DFT results

YMgAg [Pnma] by DFT-r2SCAN => interband ε2 (0.5 eV) 76, interband ε2 (0.75 eV) 62, interband ε2 (1 eV) 54, interband ε2 (1.25 eV) 41, interband ε2 (1.5 eV) 22, interband ε2 (2 eV) 11
tetragonal Rh$_5$PdGa$_4$ [P4/mmm] by DFT-r2SCAN => interband ε2 (3 eV) 12, interband ε2 (5 eV) 5.3
orthorhombic La$_8$CoNiIr$_2$ [Cmmm] by DFT-r2SCAN => interband ε2 (3 eV) 11, interband ε2 (5 eV) 5.7
orthorhombic VRuRhIr [Pmmm] by DFT-r2SCAN => interband ε2 (0.5 eV) 65, interband ε2 (0.75 eV) 54, interband ε2 (1 eV) 70, interband ε2 (1.25 eV) 69, interband ε2 (1.5 eV) 54, interband ε2 (2 eV) 54